Computed values

Crystal & Space group & Method & Result & experiment \\
\hline
orthorhombic HNaO & Cmc2₁ & GGA-PBEsol & lowest ω_opt(Γ) (< 0 if imaginary) 96.52 cm^-1; average high-frequency dielectric constant 2.497; orientationally averaged refractive index in the long-wavelength limit 1.580 & HNaO (orthorhombic, Cmcm): refractive index = 1.472 (at 589 nm, greatest principal value) \\
orthorhombic AuCo₂Zr₂ & Immm & PET-OMat-S (machine-learned potential) & lowest ω_opt(Γ) (< 0 if imaginary) 100.2 cm^-1 & - \\